Formula; Symmetry; Case; Functional; Remark; Result
Ta(110) (clean surface); -; ordered monolayer of the phosphonic acid C6H6F9O3P (R-PO(OH)2 → RPO3H* + ½ H2, R = 1H,1H,2H,2H-perfluorohexyl), 3.26 molecules per nm², 1 per cell; rev-vdW-DF2; not checked against measurements; "reaction energy per molecule (from the uncoated surface and the gas, negative if favourable) -3.44 eV; reaction energy per area (from the uncoated surface and the gas, negative if favourable) -11.2 eV/nm²; work function of the uncoated surface 5.00 eV"
titanium monosilicide; #62; vacancy-assisted silver migration, on Ti's site, paired with a vacancy of Ti, axes b < c < a; PBEsol on r2SCAN geometries; not checked against measurements; solute-vacancy binding energy (positive if they attract) 0.34 eV
a-In-Ga-O (cation ratio In:Ga = 2:1); -; "O atom (neighbours Ga at 1.88 Å (which has 4 O), In at 2.10 Å (5 O), In at 2.12 Å (5 O); 3.07 Å from the defect) at an O vacancy holding one H (charge -1; as H on metal; the missing O was bonded to 2 In and 1 Ga; nearest metals Ga at 1.9 Å, In at 2.2 Å, In at 2.3 Å, In at 3.0 Å and In at 3.6 Å)"; HSE06 on r2SCAN geometries; "such values missed their lab check; a learned potential made the glass; it may ionize in a larger cell; metals trap two of the electrons, and in HSE06 such forms are almost never as stable as charge +1; includes a lasting rearrangement of the glass"; "quadrupole coupling C_Q of ¹⁷O 4.57 MHz; field-gradient asymmetry η 0.08"
GeSe2 glass; -; reaction Ge-Se + NH3 → Ge-NH2 + H-Se of one molecule with one Ge-Se bond, at one 2.37 Å bond picked for a low transition state, with the attacked Ge bonded to 4 Se, and the leaving Se to 2 Ge at an angle of 101° to the bond, in the product; r2SCAN+rVV10; a learned potential made the glass; "distance from the attacked Ge to the leaving Se 3.92 Å; distance from the attacked Ge to the molecule's N 1.82 Å; distance from the molecule's N to the transferred H 4.46 Å; distance from the leaving Se to the transferred H 1.48 Å"
In-Ga-Zn oxide (amorphous, 2:3:1 metal atomic ratio); -; "O atom (bonded to 1 In and 2 Ga; 3.28 Å from the defect) at an O vacancy (charge 0; the missing O was bonded to 1 In and 2 Ga; nearest metals Ga at 1.6 Å, In at 1.7 Å, Ga at 2.8 Å, Ga at 3.2 Å and Ga at 3.6 Å)"; LAK on r2SCAN geometries; "such values missed their lab check; a learned potential made the glass; includes a lasting rearrangement of the glass"; quadrupole coupling C_Q of ¹⁷O 5.26 MHz
amorphous Ga-Zn oxide (Ga:Zn = 5:1); -; "O atom (bonded to 3 Ga; 3.56 Å from the defect) at an O vacancy holding one H (charge +1; as H on metal; the missing O was bonded to 3 Ga; nearest metals Ga at 1.9 Å, Ga at 2.0 Å, Ga at 2.3 Å, Ga at 3.4 Å and Ga at 3.4 Å)"; LAK on r2SCAN geometries; "such values missed their lab check; a learned potential made the glass"; quadrupole coupling C_Q of ¹⁷O 2.91 MHz
gaseous RhMeF; -; name: fluoro(methyl)rhodium; G0W0@ωB97X-D3(BJ)//ωB97X-D3(BJ); not checked against measurements; "binding energy of occupied level 1 (counted from the highest, with levels of like energy grouped) 9.2 eV; binding energy of occupied level 2 (counted from the highest, with levels of like energy grouped) 9.5 eV; binding energy of occupied level 3 (counted from the highest, with levels of like energy grouped) 9.6 eV; binding energy of occupied level 4 (counted from the highest, with levels of like energy grouped) 9.9 eV; binding energy of occupied level 5 (counted from the highest, with levels of like energy grouped) 10.0 eV; binding energy of occupied level 6 (counted from the highest, with levels of like energy grouped) 11.6 eV"
near-interfacial V_O center in the Al2O3 (amorphous)/β-Ga2O3(-201) stack; -; 3.3 Å into the β-Ga2O3 from interface 1; TASK; "one site in one model; a metastable level in HSE06; the same calculation in HSE06 missed its lab check"; "transition level above valence band of β-Ga2O3 (+2/+1) 2.49 eV; transition level above valence band of β-Ga2O3 (+1/0) 2.14 eV"
aqueous equilibrium [Pb(SO4)(H2O)3] + SO4²⁻ ⇌ [Pb(SO4)2(H2O)3]²⁻; -; ligand, in any protonation state: sulfate; PBE0-D3(BJ)/SMD//B3LYP-D4 with no outer waters; "the same calculation in ωB97M-V/SMD missed its lab check; the method's mean absolute error on like measurements is 10.0 log units"; log10 of the binding constant at 25 °C 5.7
gas-phase insertion MoH2(EtCp)2 + SiF2 → MoH(SiHF2)(EtCp)2; -; -; ωB97X-D3(BJ); -; "Mo-H distance (reacting bond in the first reactant) 1.67 Å; Mo-H Mayer bond order (reacting bond in the first reactant) 0.84; Hirshfeld charge on the Mo in the first reactant 0.35 e"
reaction MoHCp(CO)3* + H* → MoH(CO)3* + CpH* on Mo(110) precovered with 11.4 H per nm²; -; 1.75 nm² cell; r2SCAN+rVV10//rev-vdW-DF2; "the same calculation in rev-vdW-DF2 missed its lab check on clean surfaces' barriers; it may split as it lands; the barrier may be far too high, as the path may not begin at the reactant's lowest pose; the path's real top is probably higher; only an estimate, as no saddle converged"; activation barrier from the separately adsorbed reactants 4.56 eV
rhenium; #194; substitutional niobium (Nb_Re); PBEsol on r2SCAN geometries; not checked against measurements; solution energy (against bulk Nb) 0.65 eV
alpha-quartz germania; #152; yttrium–nitrogen defect pair (Y_Ge–N_O), charge +1, spin 1/2, about C1 symmetry, nucleus: Ge with 3 O at 1.73 to 1.79 Å and 1 N at 1.89 Å, part of the defect, 1.89 Å from the atom with the most spin; DD-PBE0 on HSE06 geometries; "a lower, rearranged state exists; the isotropic part lacks core polarization"; "isotropic ⁷³Ge hyperfine coupling a 20.0 MHz; axial ⁷³Ge hyperfine coupling b (A∥ = a + 2b) 0.63 MHz"
interstitial O in amorphous In-Ga-Zn oxide (In:Ga:Zn = 3:1:1); -; at a site where it rests at charge 0 as a peroxide ion, with O bonded to In at 2.26 Å, In at 2.29 Å, In at 2.31 Å, and O bonded to In at 2.27 Å, In at 2.28 Å, Fermi level at the conduction band minimum, against ½O2; HSE06; "a learned potential made the glass; not checked against measurements, and a related check on crystals missed; one site in one model; includes a lasting rearrangement of the glass"; formation energy (charge -2) 0.06 eV
interstitial In atom in the vicinity of the a-HfO2/a-InGaZn4O7 interface; -; 0.4 Å into the amorphous HfO2 from interface 1, bonded to 4 O at charge +3, bonded to 3 O at charge +1, Fermi level at the VBM of amorphous InGaZn4O7, against tetragonal In; HISS; "one site in one model; includes a wider rearrangement of the stack; the defect moves or rebonds away from this site; not converged with the cell's size; a hybrid's energy for a metal is a doubtful reference; not checked against measurements"; "formation energy (charge +2) -4.20 eV; formation energy (charge +1) -1.09 eV"
reaction 5 MoH2Cp2(g) + 3/2 Si2H6(g) → Mo5Si3(s) + 10 CpH(g) + 9/2 H2(g); -; -; rev-vdW-DF2; this method missed its lab check, putting depositions too far uphill; "electronic reaction energy -2.77 eV; reaction free energy with each gas at 1 bar (200 °C) -8.24 eV; reaction free energy with each gas at 1 bar (300 °C) -9.42 eV; reaction free energy with each gas at 1 bar (400 °C) -10.56 eV"